At the B3PW91 level, Al3InP2Sb2 (Cmm2) shows a calculated smallest direct gap of 1.498 eV. According to HSE, SnCu2Te3 (Imm2) ((010) biaxial strain, ε = +0.5%) (remark: doubtful) has a calculated smallest direct gap of 0.285 eV.